DFT results

TiNi₂Cu (space group Fm3̄m)
functional: PET-OMat-S (machine-learned potential)
elastic constant C11: 142.1 GPa
elastic constant C12: 183.5 GPa
elastic constant C44: 102.0 GPa

CdZnO2 (space group P-4m2), on the lattice of MgZnO2
functional: GGA-PBE
elastic constant C11: 230.2 GPa
elastic constant C12: 209.0 GPa
elastic constant C13: 219.8 GPa
elastic constant C33: 197.6 GPa
elastic constant C44: -38.50 GPa

KAsCO (space group R3m)
functional: LDA
remark: doubtful: the cell is unstable against strain in DFT
elastic constant C11: 15.53 GPa
elastic constant C12: 13.79 GPa
elastic constant C13: 9.05 GPa
elastic constant C33: 13.50 GPa
elastic constant C44: -16.87 GPa

Pt₆GeSi₂ (space group P6̄2m)
functional: PET-OMat-S (machine-learned potential)
elastic constant C11: 167.7 GPa
elastic constant C12: 220.1 GPa
elastic constant C13: 164.2 GPa
elastic constant C33: 203.1 GPa
elastic constant C44: 66.04 GPa

Gd₂O₃ (space group P3̄m1), in the unit cell of La₂O₃
functional: PET-OMat-S+D3(BJ) (machine-learned potential)
elastic constant C11: 129.6 GPa
elastic constant C12: 58.06 GPa
elastic constant C13: 40.52 GPa
elastic constant C33: 108.4 GPa
elastic constant C44: 37.75 GPa

NiMo2 (space group Fm-3m)
functional: PET-OMat-S (machine-learned potential)
remark: doubtful: the cell is unstable against strain in DFT
elastic constant C11: 213.3 GPa
elastic constant C12: 208.6 GPa
elastic constant C44: -54.22 GPa

Mo (space group Fm3̄m)
functional: GGA-PBE
remark: doubtful: the cell is unstable against strain in DFT
elastic constant C11: 114.3 GPa
elastic constant C12: 310.4 GPa
elastic constant C44: -21.86 GPa

MgGeSi₂As₄ (space group I4̄)
functional: PET-OMat-S (machine-learned potential)
elastic constant C11: 86.78 GPa
elastic constant C12: 50.06 GPa
elastic constant C13: 39.71 GPa
elastic constant C33: 42.32 GPa
elastic constant C44: 15.47 GPa

SbGaAs2 (space group R3m)
functional: GGA-PBEsol
remark: doubtful: the cell is unstable against strain in DFT
elastic constant C11: 77.40 GPa
elastic constant C12: 29.76 GPa
elastic constant C13: 12.77 GPa
elastic constant C33: 47.26 GPa
elastic constant C44: -23.01 GPa

PtCo₂Si₃ (space group P4/mmm)
functional: PET-OMat-S (machine-learned potential)
elastic constant C11: 248.1 GPa
elastic constant C12: 162.4 GPa
elastic constant C13: 157.8 GPa
elastic constant C33: 231.3 GPa
elastic constant C44: -175.9 GPa

Ru (space group Im-3m)
functional: LDA
remark: doubtful: the cell is unstable against strain in DFT
elastic constant C11: 58.98 GPa
elastic constant C12: 463.2 GPa
elastic constant C44: 198.3 GPa

KHgAs (space group P63mc), on the lattice of KSnAs
functional: GGA-PBEsol
elastic constant C11: 12.28 GPa
elastic constant C12: 9.60 GPa
elastic constant C13: 13.53 GPa
elastic constant C33: 12.55 GPa
elastic constant C44: -2.64 GPa

spinel Sn₃N₄
functional: GGA-PBEsol
remark: doubtful
elastic constant C11: 263.5 GPa
elastic constant C12: 133.1 GPa
Poisson's ratio (Hill average): 0.265
longitudinal speed of sound in a polycrystal: 6.448 km/s

CdAg₂Ge (space group Fm3̄m)
functional: SevenNet-l3i5 (machine-learned potential)
elastic constant C11: 74.34 GPa
elastic constant C12: 82.29 GPa
elastic constant C44: 6.59 GPa

CoNiSi2Bi2 (space group R3m)
functional: MACE-MPA-0 (machine-learned potential)
elastic constant C11: 88.57 GPa
elastic constant C12: 86.26 GPa
elastic constant C13: 86.19 GPa
elastic constant C33: 108.0 GPa
elastic constant C44: 29.82 GPa

BiMoN₃ (space group P4mm)
functional: PET-OMat-S (machine-learned potential)
elastic constant C11: 160.0 GPa
elastic constant C12: 86.86 GPa
elastic constant C13: 41.19 GPa
elastic constant C33: 60.04 GPa
elastic constant C44: -65.07 GPa